Computed values

compound	system	functional	remark	result
non-crystalline In–Ga–Zn oxide with [In]:[Ga]:[Zn] = 1:4:1	In atom (with a share of the trapped electrons; neighbours O at 2.20, 2.22, 2.26, 2.30 and 2.43 Å; nearest metal Ga at 2.76 Å; 2.92 Å from the defect) at interstitial H (charge -1; as a hydroxyl; nearest metals Ga at 2.4 Å, Zn at 2.4 Å, Ga at 2.5 Å, Ga at 2.5 Å and In at 2.8 Å)	HSE06 on r2SCAN geometries	such values missed their lab check, which had only other elements; a learned potential made the glass; metals trap two of the electrons, and in HSE06 such forms are almost never as stable as charge +1	¹¹⁵In NMR quadrupolar coupling parameter C_Q -255 MHz; η$_{Q}$ 0.51
aqueous cleavage of the Si-O bond of Si(CH$_{2}$CH$_{2}$CF$_{3}$)(CH$_{3}$)$_{2}$-OSiH$_{3}$ (a cluster model of a silylated oxide or low-k film) by water (helped by H$_{3}$PO$_{4}$)	reactants plus 3 explicit H2O, etchant conc. 1 M, direct non-adduct route	r2SCAN-D4/SMD//B3LYP-D4	this method missed its lab check	reactant-complex free energy at 25 °C, referenced to the free reactants 20.3 kJ/mol; transition-state free energy relative to infinitely separated reactants at 25 °C (new Si–O bond forms as old Si–O bond breaks, with 2 H transfers) 104.8 kJ/mol; ΔG of the product complex vs. separated reactants (25 °C) 27.4 kJ/mol
post-reaction complex for the gas-phase ligand metathesis W(CH$_{3}$)$_{6}$ + AlH$_{3}$ → WH(CH$_{3}$)$_{5}$ + AlH$_{2}$(CH$_{3}$)	spin multiplicity 1	ωB97X-D3(BJ)	-	r_W–C (bond cleaved in the reaction) 4.20 angstrom; MBO(W–C) for the bond broken during the reaction 0.00; r_Al–H (bond cleaved in the reaction) 1.72 angstrom; MBO(Al–H) for the bond broken during the reaction 0.38; d(W–H) for the bond formed by the reaction 1.83 angstrom; bond order (Mayer) of the W–H bond formed on going from reactants to products 0.53
aqueous cleavage of the Ge-Ge bond of GeH-Ge at a corner of a ten-atom cage cut from germanium and capped with H, as on a (111) face (a cluster model of germanium) by water	in neat water with 3 additional explicit waters, direct route without adduct formation	PBE0-D3(BJ)/SMD//B3LYP-D4	this method missed its lab check	reactant-complex free energy at 25 °C, referenced to the free reactants 13.5 kJ/mol; ΔG(separated reactants → intermediate) at 25 °C, with the bond cleaved and a new substituent on the central atom 152.8 kJ/mol; relative Gibbs energy of TS2 (hydrogen transfer, 25 °C, separated reactants as zero) 151.7 kJ/mol; ΔG of the product complex vs. separated reactants (25 °C) 60.9 kJ/mol
surface reaction MoOCl$_{4}$_ads → MoCl$_{4}$_ads + O_ads on Mo(321) with 10.8 × 10¹⁴ cm⁻² of preadsorbed NH	surface cell area 1.11 nm²	RPBE//rev-vdW-DF2	the layer rearranges into a higher form than its reference, and a lower one may exist; only an estimate, as no saddle converged; the clean surface's value is doubtful	transition-state energy relative to that on the clean surface, both referenced to the gas phase 3.34 eV
the reaction RhCl(CO)* → RhCl* + CO* on Si-terminated MnP-type RhSi(011) (axes b < a < c) precovered with 15.2 Si per nm²	1.58 nm² cell	harmonic transition-state theory on rev-vdW-DF2	this method missed its lab check on clean surfaces' barriers; an adsorbed state may be short-lived; the barrier may be too high, as the path starts above the reactants' lowest state	log10 k$_{f}$(200 °C) in s⁻¹ 2.1; log10 k$_{f}$(300 °C) in s⁻¹ 4.0; log10 k$_{f}$(400 °C) in s⁻¹ 5.4
bixbyite-phase Y$_{2}$O$_{3}$(111) after hydroxylation, with 3.1 OH/nm² in bridging positions	Cl atom (bonded to 3 Y of the surface) of reacted HfCl4 (split into Cl3Hf (on O and Y) and Cl (on Y)), adsorbate coverage of 0.52 per nm²	PBEsol ΔSCF on r2SCAN+rVV10 geometries	not checked against measurements; other products may be lower	Cl 2p3/2 binding energy shift relative to Cl bonded to Hf in gas-phase HfCl$_{4}$ -4.04 eV
free-standing (101) slab of polar orthorhombic (Pca21) Hf$_{0.5}$Zr$_{0.5}$O$_{2}$ with 8 cation layers	polar c axis, alternating Hf and Zr planes, under -3% biaxial strain, clean surfaces	r2SCAN+rVV10	not checked against measurements; it may have no barrier to the lower form; only metastable	average M–O_2c bond length on the negative polar face 1.98 angstrom; average Bader charge of O bonded to 2 cations at the negative polar face -1.23 e; average M–O_3c bond length on the negative polar face 2.10 angstrom; average Bader charge of O bonded to 3 cations at the negative polar face -1.30 e